First-principles data

[DFT (PBEsol)] PtCuAl in I4mm: lattice constant a = 3.105 Å, lattice constant c = 8.353 Å, density = 11.78 g/cm³, mean distance to the nearest neighbour = 2.568 Å, shortest distance from Pt to its first shell of neighbours = 2.581 Å, longest distance from Pt to its first shell of neighbours = 3.105 Å